We ran r2SCAN ΔSCF on a Zn atom (with a share of the trapped electrons; neighbours O at 1.96, 2.06 and 2.12 Å; nearest metal Ga at 2.55 Å; 1.65 Å from the defect) at an O vacancy (charge 0; the missing O was bonded to 2 In, 1 Ga and 1 Zn; nearest metals Ga at 1.4 Å, Zn at 1.6 Å, In at 2.5 Å, In at 2.9 Å and Ga at 3.1 Å) in InGaZnO4 (amorphous, low density, 5.53 g/cm³) (remark: not checked against measurements; a learned potential made the glass) and found that its Zn 2p binding energy relative to the average for zinc in the defect-free film is 0.04 eV. When a vacancy of N next to interstitial H in beta-Si3N4 (space group P63/m) (charge -3, spin 1/2, on the N site with 3 Si at a mean 1.74 Å, about Cs symmetry, nucleus: Si with 4 N at 1.71 to 1.75 Å, 5.01 Å from the atom with the most spin, mean of 2 alike) is calculated with DD-PBE0 on HSE06 geometries, the atomic spin population (Voronoi partitioning) is 0.015 electrons. When a complex of a tin substitutional on silicon and a carbon substitutional on silicon in alpha-quartz SiO2 (charge 0, C1 symmetry, local vibrational mode: the 4th highest of 5, in a phonon gap) is calculated with r2SCAN meta-GGA (remark: its lab check passed, but had no case like this; the structure may be metastable in r2SCAN), the vibrational frequency in the harmonic approximation is 923 cm⁻¹ and the harmonic frequency with ¹³C substituted for ¹²C at the defect C atom is 915 cm⁻¹. When TlTe (space group I4/mcm, no. 140) (cell and coordinates from the r²SCAN meta-GGA) is calculated with r2SCAN+SOC + Boltzmann transport with a constant mean free path (remark: not checked against measurements; without dispersion, so weakly bound layers or chains may lie too far apart), the Δρ⊥/ρ0 (orbital, averaged over three axes, Bλ = 100 T·nm) is 2.7 %, the Δρ⊥/ρ0 (orbital, averaged over three axes, Bλ = 1000 T·nm) is 49 %, the orbital Δρ/ρ (B ∥ I, three-axis average, Bℓ = 100 T nm) is 1.4 % and the orbital Δρ/ρ (B ∥ I, three-axis average, Bℓ = 1000 T nm) is 12 %. We ran transition-state theory on ωB97M-V//r2SCAN+rVV10 (no better than guessing on published processes) on the initial uptake of PH3 with no inhibitor on Cl-Si(100) (2×1, singly terminated dimer atoms) relative to a-SiO2 at a surface OH coverage of 4.1 nm⁻² (precursor pressure of 10 Pa) (remark: r2SCAN+rVV10 missed its lab check on sticking probabilities; first steps on ideal surfaces, not a film's selectivity; one patch of a glass that a learned potential made; the limits are for a further step that takes 1 s or no time; the slab has a lower form; this approach missed its lab check on selectivity) and found that its lower bound on log10 of the ratio of the uptake rate on Cl-terminated Si to that on SiO2 at 400 °C is 8.2, its lower bound on log10 of the ratio of the uptake rate on Cl-terminated Si to that on SiO2 at 500 °C is 7.1, its lower bound on log10 of the ratio of the uptake rate on Cl-terminated Si to that on SiO2 at 600 °C is 6.2, its upper bound on log₁₀[r_uptake(Cl-terminated Si)/r_uptake(SiO2)] at T = 400 °C is 11.1, its upper bound on log₁₀[r_uptake(Cl-terminated Si)/r_uptake(SiO2)] at T = 500 °C is 11.3 and its upper bound on log₁₀[r_uptake(Cl-terminated Si)/r_uptake(SiO2)] at T = 600 °C is 10.3. When gaseous S3 (name: trisulfur) is calculated with ωB97M-V//ωB97X-D3(BJ) (remark: not checked against measurements; spin-contaminated), the vertical electron detachment energy of the anion is 2.63 eV. We ran r2SCAN on r2SCAN+rVV10 geometries on the adsorbed product of the step RuCp2 → C10H9Ru* + H* (RuCp2 dissociates at a C-H bond of a ring) on bare Ru(0001) (coverage 0.99 per nm²) (remark: the product may have lower forms) and found that its work function Φ of the adsorbate/substrate system is 3.82 eV. When a complex of an antimony substitutional on tin and a gallium substitutional on tin in rutile SnO2 (space group P4_2/mnm, no. 136) (in the q = 0 charge state) is calculated with r2SCAN meta-GGA (remark: such values missed their lab check), the initial-state EB(defective) − EB(pristine) for O 1s, averaged over 2 atoms 1.3 Å from the defect center is 0.12 eV, the initial-state EB(defective) − EB(pristine) for O 1s, averaged over 2 atoms 2.5 Å from the defect center is -0.32 eV, the initial-state EB(defective) − EB(pristine) for O 1s, averaged over 2 atoms 2.6 Å from the defect center is 0.43 eV, the initial-state O 1s core-level binding energy shift relative to the pristine crystal, averaged over 2 atoms at 3.4 Å from the defect center (lower value of 2 inequivalent site types at that distance) is -0.42 eV, the initial-state O 1s core-level binding energy shift relative to the pristine crystal, averaged over 2 atoms at 3.4 Å from the defect center (higher value of 2 inequivalent site types at that distance) is 0.44 eV and the initial-state EB(defective) − EB(pristine) for O 1s, averaged over 2 atoms 4.0 Å from the defect center is 0.02 eV. When gas-phase SeO2F2 fragmenting into SeOF2 and atomic oxygen is calculated with ωB97M-V//ωB97X-D3(BJ) (remark: not checked against measurements), the bond dissociation energy (BDE) at 0 K is 2.03 eV. We ran LAK on r2SCAN geometries on a Zn atom (bonded to 3 O; to 4 O without the defect; 2.00 Å from the defect) at an O vacancy (charge 0; the missing O was bonded to 4 Zn; nearest metals Zn at 1.7 Å, Zn at 1.8 Å, Zn at 2.0 Å, Zn at 2.1 Å and Zn at 2.8 Å) in amorphous oxide with a metal composition of In:Ga:Zn = 1:1:4 (remark: such values missed their lab check; a learned potential made the glass) and found that its ⁶⁷Zn C_Q is 22.5 MHz. When the gas-phase ion-pair formation e⁻ + Ta(NH2)5 → Ta(NH2)4⁺ + NH2⁻ + e⁻ is calculated with ωB97M-V//ωB97X-D3(BJ) (remark: not checked against measurements), the Eth (thermochemical, 0 K) is 7.90 eV. We ran optB88-vdW//rev-vdW-DF2 on the surface reaction BH3_ads → BH2_ads + H_ads on Mo(110) with 5.3 × 10¹⁴ cm⁻² of preadsorbed Cl (slab cell with a surface area of 1.12 nm²) (remark: the same calculation in rev-vdW-DF2 missed its lab check on clean surfaces' barriers) and found that its barrier height from the adsorbed reactant to the transition state is 0.30 eV and its coverage-induced shift of the transition-state energy from its clean-surface value, both relative to the gas phase is 0.46 eV. When Ni5Al3 (space group Cmmm, no. 65) (DFT-r2SCAN optimised structure, c0 < a0 < b0) is calculated with HSE06 hybrid DFT, the average Fermi velocity is 6.02 ×10⁵ m/s. When layered hexagonal (held flat) Al0.75Sc0.25N with Mg on 2.08% of the cation sites and O on 2.08% of the anion sites (stress-free, one quasi-random Al35Sc12MgN47O cell) is calculated with r2SCAN meta-GGA (remark: not checked against measurements), the cell parameter a is 3.401 Å and the lattice constant c is 4.259 Å. We ran optB88-vdW//rev-vdW-DF2 on an adlayer of Me-amd on Ru/Si-terminated CsCl-type RuSi(110) (1.7 nm² cell, Me-amd: N,N'-dimethylacetamidinate) (remark: not checked against measurements) and found that its integral formation energy per adsorbate at 0.6 nm⁻² coverage, vs. CH4(g), NH3(g) and H2(g) is 2.87 eV, its integral formation energy per adsorbate at 1.2 nm⁻² coverage, vs. CH4(g), NH3(g) and H2(g) is 2.98 eV, its integral formation energy per adsorbate at 1.8 nm⁻² coverage, vs. CH4(g), NH3(g) and H2(g) is 2.99 eV, its integral formation energy per adsorbate at 2.4 nm⁻² coverage, vs. CH4(g), NH3(g) and H2(g) is 3.02 eV, its integral formation energy per adsorbate at 2.9 nm⁻² coverage, vs. CH4(g), NH3(g) and H2(g) is 3.05 eV and its integral formation energy per adsorbate at 3.5 nm⁻² coverage, vs. CH4(g), NH3(g) and H2(g) is 3.11 eV. When single Y atom on freestanding pristine monolayer 1T-PtS2 (as adsorbed, periodic sheet model with 48 atoms) is calculated with r2SCAN+rVV10, the HOMO level, with the atom-side vacuum level as zero is -4.90 eV and the lowest unoccupied level relative to vacuum on the atom side is -4.40 eV. When an O atom (bonded to 2 In and 2 Zn at 1.93 to 2.17 Å) in amorphous oxide with a metal composition of In:Ga:Zn = 1:1:2 (quenched structure 6, no defects) is calculated with LAK on r2SCAN geometries (remark: such values missed their lab check; a learned potential made the glass), the NQCC C_Q for ¹⁷O is -0.93 MHz. When a metal with a share of the trapped electrons at interstitial H (charge -1; with two electrons trapped on metals) in amorphous oxide with a metal composition of In:Ga:Zn = 2:1:3 is calculated with r2SCAN ΔSCF (remark: not checked against measurements; a learned potential made the glass; some sites may ionize in a larger cell; most sites include a lasting rearrangement of the glass; most sites are probably less stable than at charge +1), the site-to-site variation (1σ) in the In 3d core-level shift across the 6 sites where the atom in question is In is 0.34 eV. We ran a collision-limit estimate on CCSD(T)//PBE0-D3(BJ) on the gas-phase reaction WOF4(OMe2) → WOF4 + Me2O (remark: not checked against measurements) and found that its upper-bound log10 k(p→∞) at 200 °C, with k in s⁻¹ is 7.4, its upper-bound log10 k(p→∞) at 300 °C, with k in s⁻¹ is 9.2 and its upper-bound log10 k(p→∞) at 400 °C, with k in s⁻¹ is 10.4. We ran r2SCAN meta-GGA on a complex of a nitrogen substitutional on oxygen and a chlorine substitutional on oxygen in alpha-Al2O3 (space group R-3c, no. 167) (in the q = +2 charge state) (remark: such values missed their lab check) and found that its initial-state ΔEB(O 1s) w.r.t. perfect crystal (one atom at r = 3.2 Å from defect center, higher-valued of 2 site types at this r) is 0.77 eV, its initial-state O 1s BE shift vs. pristine bulk (one atom, 3.3 Å from defect center) is 1.03 eV, its initial-state EB(defective) − EB(pristine) for O 1s, averaged over 2 atoms 3.6 Å from the defect center is 1.07 eV and its initial-state O 1s BE shift vs. pristine bulk (one atom, 3.9 Å from defect center) is 1.10 eV. When Ni substituting for Si at the coincidence interface of Si-terminated NiSi2(111) with Ti-terminated TiN(111) (Γ = 1/0.88 nm⁻² (antisite atoms), 7:12 surface-cell registry, azimuthal rotation 10.9°, TiN strained -2.8% and -2.8%) is calculated with RPBE (remark: the same calculation in r2SCAN missed its lab check; an idealized interface, with no sites tried inside the TiN; the conductor would break within itself first), the Rice–Wang ΔW per antisite atom segregated to the NiSi2 fracture surface (negative if embrittling) is 0.02 eV. We ran binary-encounter-Bethe (BEB) theory on Hartree-Fock orbitals with an ωB97M-V threshold on gaseous AsH2Me (name: methylarsine) (remark: not checked against measurements) and found that its Maxwell-averaged electron ionisation rate coefficient ⟨σv⟩ at Te = 2 eV is 2.7e-16 m³/s, its Maxwell-averaged electron ionisation rate coefficient ⟨σv⟩ at Te = 3 eV is 2e-15 m³/s, its Maxwell-averaged electron ionisation rate coefficient ⟨σv⟩ at Te = 5 eV is 1.2e-14 m³/s and its Maxwell-averaged electron ionisation rate coefficient ⟨σv⟩ at Te = 10 eV is 6e-14 m³/s. When H_i close to the Si(001)–Si3N4 boundary (0.5 Å deep in the Si from interface 1, bonds to 1 N at charge +1 vs. 2 Si at charge -1) is calculated with TASK (remark: one site in one model; the same calculation in HSE06 missed its lab check), the +1/-1 trap level above the silicon valence band edge is 0.86 eV. We ran r2SCAN+rVV10 on the reaction HfCl4 → HfCl3* + Cl* at a full inhibitor layer of benzotriazole (bound by benzotriazole → C6H4N3* + ½ H2; 4.7 per nm²) on bare Cu(111) (1.48 nm² cell) (remark: not checked against measurements) and found that its ΔE_rxn (separated reactants → adsorbed products) is 1.83 eV. We ran r2SCAN+rVV10 on an O vacancy near the interface in HfO2/SiO2/Si(001) (0.3 Å into the Si from interface 1, the upper (001) face of Si against SiO2, total charge 0, reaction: Si-Si + NH3 → Si-NH2 + H-Si) (remark: one path at one site in one model; not checked against measurements) and found that its ΔEIS vs. neutral site + NH3(g) is -2.12 eV, its saddle-point energy relative to the neutral site and NH3 at infinite separation is 1.70 eV and its final-state energy relative to the isolated neutral site and gas-phase NH3 is 0.37 eV. When the IDB* configuration of the (10-10) inversion domain boundary in AlN (space group P6_3mc, no. 186) (2% in-plane biaxial compression, periodic images 30 Å apart) is calculated with r2SCAN meta-GGA (remark: not checked against measurements), the computed band gap reduction is 0.084 eV, the VBM shift relative to the perfect crystal is 0.064 eV and the conduction-band-edge shift with respect to the defect-free crystal, ΔE_CBM is -0.019 eV. When O adatom on H-terminated Ge(111) (one H per top-layer Ge atom) (adsorbate density 0.80 nm^-2) is calculated with HSE06-D3//r2SCAN+rVV10 (remark: not checked against measurements; at best metastable, as a reacted form is lower in r2SCAN+rVV10; a bond of the surface opens), the E_slab+ads − E_slab − E_ads,free is -4.33 eV and the adsorption energy E_ads, with ½ E(O2) as the adsorbate reference is -1.62 eV. When the gas-phase reaction GeMe3(NEtMe) → GeMe3(NHMe) + C2H4 is calculated with r2SCAN-D4//PBE0-D3(BJ) (remark: not checked against measurements), the reaction enthalpy at 298 K is 81.2 kJ/mol. When the reaction TiHCl3* → TiCl3* + H* on Al-terminated Al3Ti(110) is calculated with harmonic transition-state theory on r2SCAN+rVV10//rev-vdW-DF2 (remark: the same calculation in rev-vdW-DF2 missed its lab check on barriers; may include the slab's own magnetism), the log₁₀ of the forward rate constant kf (s⁻¹) at 200 °C is 6.6, the log₁₀ of the forward rate constant kf (s⁻¹) at 300 °C is 7.9, the log₁₀ of the forward rate constant kf (s⁻¹) at 400 °C is 8.8 and the log₁₀(k_−1/s⁻¹), reverse step, per site with θ = 1 for each reacting adsorbate, T = 300 °C is 9.7. We ran transition-state theory on HSE06-D3(BJ)//r2SCAN+rVV10 on the reaction HfCl4 → HfCl3* + Cl* at a full inhibitor layer of acetic acid (bound by AcOH + OH* → C2H3O2* + H2O; 6.7 per nm²), less one molecule per cell, on amorphous HfO2 with 6.7 OH per nm² (1.19 nm² cell, gas at 10 Pa) (remark: not checked against measurements; one patch of a glass that a learned potential made; the product can fall back, so it assumes a further step that takes 1 s; with estimated vibrations) and found that its log10 of the net turnover frequency in s⁻¹ at 150 °C, neglecting competing reactions is -15.5, its log10 of the net turnover frequency in s⁻¹ at 250 °C, neglecting competing reactions is -12.4 and its log10 of the net turnover frequency in s⁻¹ at 350 °C, neglecting competing reactions is -10.4. When polar orthorhombic Hf0.5Zr0.5O2 (space group 29) with cation-site Ca at 3.12% and compensating O vacancies on 1.56% of the O sublattice ((111) thin film under -3% biaxial strain, one quasirandom Zr16Hf15CaO63 supercell) is calculated with HSE06 on r2SCAN+rVV10 geometries (remark: not checked against measurements), the computed band-gap energy (counting any defect levels) is 5.22 eV. When the reaction Ru(C6H6)(chd) → C12H13Ru* + H* (by C-H scission; Ru(C6H6)(chd) = (benzene)(1,3-cyclohexadiene)ruthenium) on amorphous WO3 with 4.1 OH per nm² (a model of tungsten's native oxide) (1.46 nm² cell, gas at 10 Pa) is calculated with transition-state theory on HSE06-D3(BJ)//r2SCAN+rVV10 (remark: r2SCAN+rVV10 missed its lab check on sticking probabilities; a lower path may exist; one patch of a glass that a learned potential made; the product can fall back, so it assumes a further step that takes 1 s; with estimated vibrations), the log10 of the net turnover frequency in s⁻¹ at 150 °C, neglecting competing reactions is -17.2, the log10 of the net turnover frequency in s⁻¹ at 250 °C, neglecting competing reactions is -16.9, the log10 of the net turnover frequency in s⁻¹ at 350 °C, neglecting competing reactions is -16.7 and the log10 of the net turnover frequency in s⁻¹ at 450 °C, neglecting competing reactions is -16.5.